With HSE, we obtain for a defect pair of a missing Ga atom and a Zn antisite on the Ga site in GaInO4Zn (P2/m) (atomically ordered alloy) a net spin moment (charge -3) of 1 μB.
Calculations on a defect pair of a missing O atom and Mg incorporated on the Al sublattice in theta-Al2O3 with HSE yield a net spin moment (charge +1) of 0 μB and a net spin moment (charge -1) of 0 μB.
With HSE, we obtain for Si on La's site next to a vacancy of La in hexagonal La2O3 (P-3m1) (remark: Si_La–v_La can rearrange into a lower defect) a net spin moment (charge -2) of 0 μB.
Calculations on a defect pair of Sr incorporated on the Hf sublattice and C incorporated on the O sublattice in monoclinic HfO2 with HSE (remark: the host may rearrange around C_O–Sr_Hf(+1)) yield a net spin moment (charge +1) of 1 μB.
Calculations on La on Ca's site next to interstitial H in CaF2 (Fm-3m) with HSE yield a net spin moment (charge 0) of 0 μB.
With HSE, we obtain for a defect pair of Mg incorporated on the Ga sublattice and Be incorporated on the Ga sublattice in beta-Ga2O3 (C2/m) (remark: the host may rearrange around Be_Ga–Mg_Ga(+1)) a net spin moment (charge +1) of 1 μB.
Calculations on a defect pair of In incorporated on the Ga sublattice and Be incorporated on the Ga sublattice in GaN with HSE yield a net spin moment (charge 0) of 1 μB and a net spin moment (charge -1) of 0 μB.
With HSE, we obtain for F incorporated on the O sublattice in OZn a net spin moment (charge +1) of 0 μB.
Calculations on a defect pair of a F interstitial and a substitutional Sb dopant in Si with HSE yield a net spin moment (charge +2) of 0 μB and a net spin moment (charge 0) of 0 μB.
Calculations on a defect pair of a missing O atom and F incorporated on the O sublattice in cubic O3Y2 with HSE (remark: F_O–v_O(-1) has rearranged away from the named sites) yield a net spin moment (charge -1) of 0 μB.
Calculations on a vacancy of Ge next to interstitial O in diamond-cubic Ge (Fd-3m) with HSE yield a net spin moment (charge 0) of 0 μB, a net spin moment (charge -1) of 1 μB and a net spin moment (charge -2) of 0 μB.
Calculations on a defect pair of Ta incorporated on the Zr sublattice and Ca incorporated on the Zr sublattice in monoclinic O2Zr with HSE (remark: the host may rearrange around Ca_Zr–Ta_Zr(+1)) yield a net spin moment (charge +1) of 0 μB.
With HSE, we obtain for a defect pair of O incorporated on the C sublattice and Al incorporated on the Si sublattice in 4H-CSi (P63mc) a net spin moment (charge +1) of 0 μB, a net spin moment (charge 0) of 1 μB and a net spin moment (charge -1) of 0 μB.
With HSE, we obtain for B on Ga's site next to In on Ga's site in zinc-blende GaAs (F-43m) a net spin moment (charge 0) of 0 μB.
With HSE, we obtain for a defect pair of a H interstitial and a missing Zr atom in HfO4Zr (Pc) (atomically ordered alloy) (remark: the host may rearrange around v_Zr–H_i(0)) a net spin moment (charge 0) of 1 μB.
Calculations on a defect pair of Zn incorporated on the Ga sublattice and Zn incorporated on the Ga sublattice in GaP with HSE yield a net spin moment (charge 0) of 0 μB, a net spin moment (charge -1) of 1 μB and a net spin moment (charge -2) of 0 μB.